Calculated properties

DFT-r2SCAN gives a (112) slab of Ba₂Cu₃AuSb₄ (No. 115) (CuSb-terminated, with Ba₂CuAuSb₂ beneath) an outer atoms move out from slab middle (Sb) of 0.10 Å and an outer atoms move out from slab middle (Cu) of -0.55 Å. DFT-r2SCAN gives a (107) slab of Pr₂Ti₂O₅S₂ (No. 139) (S-terminated, with PrO, Ti, S, O, O, O, PrO and Ti beneath) an outer atoms move out from slab middle (S) of -0.49 Å. r2SCAN+rVV10 predicts that a (100) slab of C₅H₅CoN₅O₃ (No. 2) (terminated by half a layer of H, with half a layer of N, C, H, C, half a layer of C, H, C, N, O, C, half a layer of N, half a layer of H and N beneath) has an outer atoms move out from slab middle (H) of 0.09 Å. DFT-r2SCAN gives a (131) slab of MnCoB₃ (No. 63) (CoB₃-terminated, with Mn beneath) an outer atoms move out from slab middle (B) of -0.05 Å and an outer atoms move out from slab middle (Co) of -0.18 Å. DFT-r2SCAN gives a (011) slab of YFe₆Ga₆ (No. 71) (terminated by half a layer of Fe, with 2 Ga beneath) an outer atoms move out from slab middle (Fe) of -0.15 Å. DFT-r2SCAN gives the (010) surface of Mn3As (Cmcm) (ending in Mn over As) an outer atoms move out from slab middle (Mn) of -0.17 Å. r2SCAN+rVV10 gives the (001) surface of Cs2HgO2 (I4/mmm) (ending in Cs over O) an outer atoms move out from slab middle (Cs) of 0.07 Å. r2SCAN+U gives a (100) slab of Sr₂Mn₂SnO₈ (No. 12) (Sr-terminated, with 4 O beneath) an outer atoms move out from slab middle (Sr) of -0.31 Å. DFT-r2SCAN gives a (001) slab of Ag₂Pd(SO₄)₂ (No. 2) (O-terminated, with AgO beneath) an outer atoms move out from slab middle (O) of 0.01 Å. DFT-r2SCAN predicts that a (101̄1) slab of SnNbS₂ (No. 194) (terminated by half a layer of Sn, with S beneath) has an outer atoms move out from slab middle (Sn) of -0.43 Å. DFT-r2SCAN gives a (101) slab of YRhSi (No. 62) (Y₂Si-terminated, with Rh beneath) an outer atoms move out from slab middle (Si) of -0.11 Å and an outer atoms move out from slab middle (Y) of -0.01 Å. r2SCAN+rVV10 predicts that a (021) slab of LaYTe₃ (No. 63) (terminated by half a layer of Y, with Te beneath) has an outer atoms move out from slab middle (Y) of -1.42 Å.